According to r²SCAN+SOC, the (110) facet of AuCu2Zn in Pmmm, orthorhombic (13.1 Å thick) has a workfunction of 4.91 eV.
According to GGA-PBEsol, V_Sc^{0} in ScPt5Pd2 in I4/mmm, tetragonal (vs. pure elements, 32 atoms/cell) (remark: doubtful: it relaxed to a cell whose proportions differ from the given one's by over 8%) has a formation energy of 5.22 eV.
At the HSE level, the (100) surface of MgAgZn2 in I-4m2 (6.1 Å film) (remark: doubtful: it includes the strain energy of another functional's geometry) shows a surface energy σ of 0.87 J m⁻².
At the HSEsol level, V_Ga^{0} (next to 1 In and 3 Te) in a sheet of In2GaTeSe2 (cell size N_atoms = 36) (remark: doubtful) shows an E_vac − E_CBM of 5.53 eV.